Computed values

Crystal	Functional	Remark	Nearest-neighbor Mg distance at the step foot [Å]	Hirshfeld local magnetic moment magnitude at the bottom of the step [Bohr magnetons]
single Ir adatom at a triangular-microfacet step edge (B step) on the (0001) face of Mg	r²SCAN+rVV10	the adatom is metastable, as it's lower once it enters or rearranges the surface	2.44	0.00